Computed values

When Fe_{i} in cubic TaC (tantalum carbide) in Fm-3m is calculated with r2SCAN, the net Bader charge of iron is 0.17 e, the local magnetic moment on Fe is 0 Bohr magnetons, the trace of the relaxation volume tensor is 15.5 Å³, the minimum Fe-C distance is 1.93 Å and the minimum Fe-Ta distance is 2.26 Å.